WPd7 (Fm-3m) by EAM (force field) => K0 167 GPa
CuAg2VS3Se (Cm) by vdW-DF3-opt2 => average volume per atom 23.7 Å^3/atom
MnCo2Al2Ga2 (#115) by PBEsol => net magnetic moment μ 0.23 Bohr magnetons per atom
Y4P3Bi (Pm-3m) by SOGGA => calculated band gap Eg 0.00 eV
HfCuZn (#189) by PBEsol => average volume per atom 15.3 Å^3/atom
Y2NiAl4Si2 (I4/mmm) by PBEsol => enthalpy of formation -0.65 eV atom⁻¹
CuInSTe (#160) by rSCAN => electronic density of states near the Fermi level (within about 0.2 eV) 0.239 states/eV per atom
Rb2GeCl4 (#12) by r2SCAN (remark: doubtful) => electron effective mass 0.79 m_e
Ba2CoNiSb2 (#187) by MACE-MPA-0 (machine-learned potential) => enthalpy of formation -0.48 eV atom⁻¹
C6H4F8N2O6 (#2), uniaxial strain ∥ [100]: -1% by HSE06+BSE => exciton binding energy (lowest direct state) 5.292 eV, EX (lowest bright state) 3.864 eV
Zn8Sn (I4/mmm) by optB88-vdW (remark: doubtful: it includes the strain energy of another functional's geometry) => enthalpy of formation 0.09 eV atom⁻¹
V3Zn2 (#139), +1.5% strain along [110], no Poisson relaxation by N12 => electronic density of states near the Fermi level (within about 0.2 eV) 0.833 states/eV per atom, E_strained − E_unstrained 1.195 meV atom⁻¹, stress along the uniaxial loading direction (positive for tension) 2.479 GPa